| compound | case | method | remark | energy barrier measured from the adsorbed state [eV] | ETS relative to separated reactants [eV] | activation energy of the reverse reaction starting from the adsorbed products [eV] | energetic span of the reaction path, desorption included (largest rise from any state to a later one) [eV] |
|---|---|---|---|---|---|---|---|
| (101)-oriented SiO2 in the α-cristobalite phase with a surface NH2 concentration of 4.9/nm² | reaction N-H* + Si2Cl6 → N-Si(SiCl3)Cl2* + HCl (first ligand exchange; SiCl3 = trichlorosilyl), 1.63 nm² cell | ωB97M-V//r2SCAN+rVV10 | r2SCAN+rVV10 missed its lab check on barriers; a higher saddle may lie on the way; the surface is metastable, as it has a lower form | 0.51 | -0.46 | 0.34 | 0.61 |